DFT results

LuAlF6 (space group Fm-3m) by SevenNet-0 (machine-learned potential) → Voigt–Reuss–Hill shear modulus 47.42 GPa, E_VRH 122.7 GPa, elastic stiffness coefficient c11 244.4 GPa, elastic stiffness coefficient c12 26.74 GPa, elastic stiffness coefficient c44 25.10 GPa, Poisson's ratio from the Hill-averaged bulk and shear moduli 0.294